r²SCAN+rVV10 run on CuTe2 (space group P-3m1), (11-20) surface finished: work function φ = 4.8 eV
DFT (r2SCAN) run on (11-22) Zn2Mo surface (space group P63/mmc, No. 194) finished: work function φ = 4.5 eV
DFT (r2SCAN) run on LuPb3 (space group Pm-3m), (331) surface finished: work function φ = 3.7 eV
DFT (r2SCAN) run on (001) ZrGe surface (space group Pnma, No. 62) finished: work function φ = 3.8 eV